First-principles data

When WF6(ads) on bare α-phase Al2O3(0001) (coverage 0.73 per nm², intact) is calculated with r²SCAN+rVV10 (remark: partly dissociated, with a bond stretched by over 18%; at best metastable, as a reacted form is lower in r2SCAN+rVV10; a bond of the surface opens), the shortest bond from adsorbate W to surface O is 1.86 Å, the shortest bond from adsorbate F to surface Al is 1.75 Å and the largest change in W-F bond length on adsorption is 0.380 Å.